Mg4PdZn2, (0001) film, about 7 Å thick (on the ordered crystal's own axes) / HSE / DOS within ~0.2 eV of EF 0.316 states/eV per atom
InTeS2 (R-3m, no. 166), (11-20) facet, 13.2-Å-thick slab / HSE / DOS within ~0.2 eV of EF 0.198 states/eV per atom
NbCoAs (Pnma), (010) surface, 3.7 Å film / vdW-DF2 / DOS within ~0.2 eV of EF 0.652 states/eV per atom
W3Mo (I4/mmm, no. 139), (100) facet, 8.9-Å-thick slab / GGA-PBEsol / DOS within ~0.2 eV of EF 0.749 states/eV per atom
MnAu2Sn6 (Immm, no. 71), (001) facet, 7.1-Å-thick slab / HSE / DOS within ~0.2 eV of EF 0.460 states/eV per atom / spin polarization around the Fermi energy -23.28 % / largest local magnetic moment (spin contribution) 3.873 μ_B
Sr3PtGa3Ge2 (P-62m), (10-10) surface, 6.2 Å film / GGA-PBEsol / DOS within ~0.2 eV of EF 0.993 states/eV per atom
W3Si4 (I4/mmm, no. 139), (100) facet, 6.3-Å-thick slab / BLYP / DOS within ~0.2 eV of EF 0.680 states/eV per atom
NpAs2 (P4/nmm, no. 129), (100) facet, 3.9-Å-thick slab / DFT-LDA / DOS within ~0.2 eV of EF 2.990 states/eV per atom / spin polarization around the Fermi energy 94.96 % / largest local magnetic moment (spin contribution) 3.071 μ_B
Mg3Zn2 (Immm, no. 71), (100) facet, 4.4-Å-thick slab / r²SCAN (remark: doubtful) / DOS within ~0.2 eV of EF 0.378 states/eV per atom
CaZn2GaAl (I-4m2, no. 119) / DFT-LDA / DOS within ~0.2 eV of EF 0.345 states/eV per atom
Ti3VAl2N2 (P3m1, no. 156), (11-20) facet, 7.3-Å-thick slab / MS1 / DOS within ~0.2 eV of EF 0.580 states/eV per atom
ZrW4Mo5 (P4/mmm, no. 123) / HSE / DOS within ~0.2 eV of EF 0.384 states/eV per atom
HfCrP, (001) film, about 8 Å thick, with Fe for the outermost Hf / mBEEF (remark: doubtful) / DOS within ~0.2 eV of EF 0.421 states/eV per atom / spin polarization around the Fermi energy 24.61 % / largest local magnetic moment (spin contribution) 3.383 μ_B
Mn2Ag2AlS6, (010) film, about 10 Å thick (on the ordered crystal's own axes) / GGA-PBEsol / DOS within ~0.2 eV of EF 0.473 states/eV per atom / spin polarization around the Fermi energy -16.15 % / largest local magnetic moment (spin contribution) 3.075 μ_B
CrCo5Ga4 (P4/mmm, no. 123) / r²SCAN / DOS within ~0.2 eV of EF 0.448 states/eV per atom / spin polarization around the Fermi energy 30.77 % / largest local magnetic moment (spin contribution) 1.753 μ_B
PtSeTe (P21/m), (010) surface, 5.9 Å film / LDA+SOC / DOS within ~0.2 eV of EF 0.510 states/eV per atom
Sr2Cu3Al6, (10-10)-cut slab, about 13 Å thick, orientation given in the ordered crystal's axes, with gold in place of the outermost copper / GGA-PBEsol / DOS within ~0.2 eV of EF 0.414 states/eV per atom
MgZrPd2 (P4/mmm, no. 123), (110) facet, 6.8-Å-thick slab / r²SCAN / DOS within ~0.2 eV of EF 0.479 states/eV per atom
TiTaSn (I4/mmm, no. 139), (001) facet, 14.6-Å-thick slab / TASK / DOS within ~0.2 eV of EF 0.423 states/eV per atom
YbNi2Si2 (I4/mmm, no. 139), (100) facet, 5.8-Å-thick slab / HSE / DOS within ~0.2 eV of EF 0.391 states/eV per atom
MoCoGe (Pnma, no. 62), (001) facet, 13.9-Å-thick slab / r²SCAN / DOS within ~0.2 eV of EF 0.832 states/eV per atom
OsOCl2 (Immm, no. 71), nanosheet, 3 ML / DFT-LDA / DOS within ~0.2 eV of EF 0.220 states/eV per atom
Ag4CuAl3 (P2/m, no. 10) / HSEsol / DOS within ~0.2 eV of EF 0.229 states/eV per atom
FePt3 (I4/mmm), (100) surface, 7.7 Å film / GGA-PBEsol / DOS within ~0.2 eV of EF 1.161 states/eV per atom / spin polarization around the Fermi energy -31.13 % / largest local magnetic moment (spin contribution) 3.196 μ_B